With r²SCAN+SOC, we obtain for Ti5Mo2C7 (#166) a near-Fermi-level density of states (DOS, window half-width ≈ 0.4 eV) of 0.265 states/eV per atom.
Calculations on Cu2CdGeTe4 (I-42m) with r²SCAN+D3(BJ)+SOC yield a calculated maximum gap around the Fermi energy of 0.440 eV and a calculated highest occupied to lowest unoccupied eigenvalue gap of 0.000 eV.
Calculations on a neutral vacant gold site in NaAu3HfTe4 (#215) (36-atom cell) with HSE06 yield a calculated maximum gap around the Fermi energy of 1.471 eV and a calculated highest occupied to lowest unoccupied eigenvalue gap of 0.000 eV.
Calculations on Li3Ba2TaN4 (#15) with PBEsol yield an average volume per atom of 15.1 Å3/atom.